cubic Cu in Fm-3m, #225, (111) cleavage with Be replacing Cu atoms at the fracture plane, 4.52 Be per nm² or 1 per 4 primitive cells of the plane, neutral cell, cut between atomic planes 2.06 Å apart
functional: DFT-r2SCAN
cleavage stress σ at an opening of 2.2 Å (unrelaxed): 4.18 GPa

Si-doped InGaZnO4 (R3m, 25% of In sites substituted, 3.1×10²¹ cm⁻³), crystal with Ga and Zn in separate layers, periodic array of neutral dopants, at the undoped r2SCAN lattice, no spin-orbit coupling
functional: LAK on r²SCAN geometries
remark: not checked against measurements
change in VBM energy due to doping, with the host atom cores as reference: 0.090 eV
unfolded spectral weight of the valence band maximum: 93 %
Si-projected weight of the valence-band edge: 0.0 %
doping-induced conduction band edge shift (aligned at the host cores): -0.207 eV
spectral weight retained by the conduction band edge: 94 %
proportion of the CBM wavefunction residing on Si: 3.7 %

an O vacancy near the interface of HfO2/SiO2 on Si(001), 0.3 Å into the Si from interface 1, the upper (001) face of Si against SiO2, total charge 0, reaction: Si-Si + HF → Si-F + H-Si
functional: DFT-HSE06
remark: one path at one site in one model; not checked against measurements
reaction energy: -0.40 eV

orthorhombic La5Ni2Al3 in Cmcm, #63, r2SCAN structure, axes b < c < a
functional: HSE06 + Boltzmann transport with a constant relaxation time
remark: the same calculation in r2SCAN missed its lab check on Hall coefficients for a constant mean free path; the mean Hall coefficient's sign depends on the scattering that is assumed
normal Hall coefficient at 295 K (low field along a, negative for n-type conduction): -0.035 ×10⁻¹⁰ m³/C
weak-field ordinary Hall coefficient at 295 K with the magnetic field along the b axis: -8.92 ×10⁻¹⁰ m³/C
295 K low-field ordinary Hall coefficient (B along c, electrons negative, holes positive): 3.71 ×10⁻¹⁰ m³/C
ordinary ⟨RH⟩ (295 K, B → 0, orientation average): -1.75 ×10⁻¹⁰ m³/C

Si, complex of substitutional B and an interstitial Na atom, charge 0, C3v symmetry, local vibrational mode: the 2nd highest of 2, 2-fold degenerate
functional: DFT-r2SCAN
remark: less sure, as it changed much in a smaller cell
KE(defect B)/KE(mode): 0.15
fraction of the mode's kinetic energy on a Si atom 2.48 Å from the defect's Na atom (largest fraction among 3 such atoms): 0.14
fraction of the mode's kinetic energy on a Si atom 2.48 Å from the defect's Na atom (2nd largest fraction among 3 such atoms): 0.13
fraction of the mode's kinetic energy on a Si atom 2.48 Å from the defect's Na atom (3rd largest fraction among 3 such atoms): 0.12
fractional contribution of a nearby silicon atom to the kinetic energy of the mode (greater of 2 such contributions): 0.06
mode kinetic energy fraction on the smaller contributor of 2 nearby Si atoms: 0.05

TiO2 in the rutile structure with Ti partially replaced by Al and Ta (1 and 1, respectively, in 8 formula units), lowest arrangement found, (110) film at -2% biaxial strain, space group Cm, the ideal rutile cell's axes a ≤ b
functional: DFT (LDA)
remark: the same calculation in PBEsol on the r2SCAN+rVV10 structure missed its lab check; for one orientation of the dopants
high-frequency dielectric constant along a: 6.33
optical dielectric constant along the b axis: 6.33
ε∞ along c: 7.35

gaseous OsOCl3⁻, singlet, anion of: trichlorooxoosmium
functional: ωB97X-D3(BJ)
q_Hirshfeld(Os): 0.29 e
q_Hirshfeld(O): -0.32 e
Hirshfeld charge per Cl atom: -0.33 e

gaseous AlMe(iBu)⁻, singlet, anion of: isobutyl(methyl)aluminium
functional: ωB97X-D3(BJ)
minimum center–ligand bond length r(Al–C): 2.046 Å
largest Al–C separation between centre and ligand: 2.052 Å
carbon–aluminum–carbon angle: 96 °

non-crystalline In-Zn oxide of metal composition In:Zn = 1:3, O atom (neighbours Zn at 1.91 Å (which has 4 O), Zn at 2.06 Å (5 O), Zn at 2.08 Å (4 O), In at 2.15 Å (5 O)), defect-free, quenched sample 1
functional: r²SCAN ΔSCF
remark: not checked against measurements; a learned potential made the glass
O 1s XPS binding energy shift vs. the mean over O atoms in the defect-free film: -0.29 eV

SiH2OC(CH3)(CHC(CH3)(O))* on Ru(0001)
functional: rev-vdW-DF2
q_ads (Bader): -0.53 e
adsorbate-induced work function change, one adsorbate per 1.02 nm²: -0.80 eV
top harmonic vibrational frequency of the adsorbed species: 3041 1/cm

cubic GaP in F-43m, #216, glide on (111) with slip vector 1/6[11-2], in the glide set, under 3% tensile strain along the plane's normal, counting the work against that constant stress
functional: LDA on r²SCAN geometries
remark: not checked against measurements
γ_usf with in-plane atomic positions held fixed and relaxation along the plane normal: 1356 mJ/m²
γ-surface energy at the full slip vector, atoms relaxed only perpendicular to the slip plane: 27.6 mJ/m²

Si0.5Ge0.5(100)-2×1 surface with one chlorine atom bonded to each end of every dimer, reaction Cl* + AsH3 → AsH2* + HCl, 1.22 nm² cell, gas at 10 Pa
functional: transition-state theory on r²SCAN+rVV10
remark: this method missed its lab check on sticking probabilities; one random arrangement of the alloy
Arrhenius activation energy of the surface reaction starting from the adsorbed state at 250 °C: 0.95 eV
log10 A (s⁻¹), reaction from the adsorbed state, 250 °C: 10.8
log10[k(250 °C)/s⁻¹] for the adsorbed precursor state reacting: 1.7
log10 of the reverse rate constant in s⁻¹ at 250 °C: 7.6
decadic logarithm of the reaction probability per incident molecule at 250 °C: -11.7

amorphous InGaZnO4 of low density (5.24 g/cm³), O atom (bonded to 2 In and 1 Ga at 1.81 to 2.10 Å), defect-free, quenched sample 5
functional: DFT-r2SCAN
remark: such values missed their lab check; a learned potential made the glass; the sign means little, as η is near 1
¹⁷O quadrupole coupling C_Q (eQV_zz/h): -4.12 MHz
quadrupolar asymmetry parameter ηQ: 0.97

reaction CH3NCH2* → CH3NCH* + H* on Si-terminated ZrSi2(021) (axes c < a < b)
functional: r²SCAN+rVV10//rev-vdW-DF2
remark: not checked against measurements
reaction energy relative to isolated adsorbed species, without coadsorbate interactions: -0.29 eV

Ge, substitutional Cr
functional: DD-RSH-CAM
nearest-neighbour distance dNN of Cr (neighbour: Ge), charge 0: 2.50 Å
Δr(Cr) from the lattice site, q = 0: 0.18 Å
nearest-neighbour distance dNN of Cr (neighbour: Ge), charge -1: 2.45 Å
Δr(Cr) from the lattice site, q = -1: 0.03 Å
nearest-neighbour distance dNN of Cr (neighbour: Ge), charge -2: 2.43 Å
Δr(Cr) from the lattice site, q = -2: 0.05 Å

ZnO in the P63mc structure containing 8.8×10²⁰ zirconium impurities per cubic centimeter on 2.08% of the zinc lattice positions, periodic array of neutral dopants, at the undoped r2SCAN lattice, no spin-orbit coupling
functional: LAK on r²SCAN geometries
remark: the same calculation in HSE06 missed its lab check
calculated host band gap change from the same number of free electrons alone (jellium countercharge, no dopant atoms): -0.015 eV
increase in the optical gap ΔEg,opt (undoped host, equal electron density in jellium): 1.605 eV
conductivity effective mass of the undoped host with an equal electron concentration in jellium: 0.519 m₀
unscreened ωp of the jellium-compensated pristine host at equal electron concentration: 2.16 eV